Simulation summary

We ran DFT (PBEsol) on zinc-blende BN and found that its E_f is -1.38 eV per atom. Measurements on it find a formation enthalpy of -266.8 kJ/mol (cubic (c-BN), 298 K, fluorine combustion calorimetry). When NaSc3HgSb3As (R3m) is calculated with PET-OMat-S (machine-learned potential), the E_f is -0.35 eV per atom. When an ultrathin sheet of InAlTe3 (Cm) (1-layer-thick film) is calculated with PET-OMat-S (machine-learned potential) (remark: doubtful: it includes the strain energy of another functional's geometry), the E_f is -0.30 eV per atom. We ran PET-OMat-S (machine-learned potential) on Ge6S3Se2Te (P3m1) and found that its E_f is -0.19 eV per atom. We ran r2SCAN+rVV10 on SnBiSbTe4 (R3m) (remark: doubtful: it includes the strain energy of another functional's geometry) and found that its E_f is -0.22 eV per atom. We ran rVV10 on Ge2SbGaTeSe4 (P3m1) and found that its E_f is -0.24 eV per atom. We ran DFT-LDA on Mg4H2O5 (P-3m1) (remark: doubtful: it includes the strain energy of another functional's geometry) and found that its E_f is -2.58 eV per atom. We ran MACE-MPA-0 (machine-learned potential) on a sheet of In4Ga2Se5S (Cm) (1 layer) (remark: doubtful: it includes the strain energy of another functional's geometry) and found that its E_f is -0.53 eV per atom. When a sheet of WMoS4 (Pmma) (1 layer) is calculated with PET-OMAD-S+D3(BJ) (machine-learned potential), the E_f is -0.90 eV per atom. We ran DFT (PBE) on spinel ZnNi2O4 (remark: doubtful: it includes the strain energy of another functional's geometry) and found that its E_f is -0.98 eV per atom. When HfWO4 (Pmn21) is calculated with r2SCAN meta-GGA, the E_f is -2.74 eV per atom. When ordered Si2.5Ge0.5N4 (I-4) is calculated with DFT (PBEsol), the E_f is -0.96 eV per atom. When PbSnCl4 (Pmn21) is calculated with DFT (PBE), the E_f is -1.12 eV per atom. We ran PBE+D3(BJ) on an ultrathin sheet of ordered Hf0.5Ti0.5SSe (Pm) (1-layer-thick film) and found that its E_f is -1.27 eV per atom. We ran vdW-DF-cx on Pt4Bi3Sb5 (R3) (remark: doubtful: it includes the strain energy of another functional's geometry) and found that its E_f is -0.29 eV per atom. We ran MACE-MPA-0+D3(BJ) (machine-learned potential) on an ultrathin sheet of BiSbSTe2 (R3m) (1-layer-thick film) and found that its E_f is -0.16 eV per atom. When In5Ga3O12 (P1) is calculated with DFT-LDA (remark: doubtful: it includes the strain energy of another functional's geometry), the E_f is -1.99 eV per atom. When ordered AgAsS1.5TeSe0.5 (Cm) is calculated with DFT (PBE), the E_f is 0.01 eV per atom. When Sr2OsH6 (Fm-3m) is calculated with DFT (PBE), the E_f is -0.57 eV per atom. We ran PET-MAD-S 1.6+D3(BJ) (machine-learned potential) on an ultrathin sheet of InSbSeTe2 (R3m) (1-layer-thick film) and found that its E_f is -0.28 eV per atom. We ran DFT (PBE) on V2Te3 (R-3) and found that its E_f is -0.31 eV per atom. When ordered ZrScIn0.5Ga0.5 (P-6m2) is calculated with MACE-MPA-0 (machine-learned potential), the E_f is -0.32 eV per atom. We ran MACE-MPA-0 (machine-learned potential) on Cu4SO (P-43m) and found that its E_f is -0.27 eV per atom. We ran DFT (PBE) on Cs2InBiBr6 (Fm-3m) and found that its E_f is -1.30 eV per atom.